Q: What does DFT-PBEsol give for Pt3Ti2ZrSi3 in P3m1, trigonal (-1% isotropic strain within the (0001) plane)?
A: The direction-averaged hole mass m_h (harmonic mean) is 0.675 m0, the E_strain is 3.554 meV per atom and the average in-plane stress (tensile positive) is -3.215 GPa.

Task: estimate the AM05 result for BaNiF6 (barium hexafluoronickelate(IV)) in R-3m, rhombohedral (+4.5% biaxial (0001) strain at constant perpendicular cell length) (remark: doubtful).
Answer: direction-averaged hole mass m_h (harmonic mean) 6.356 m0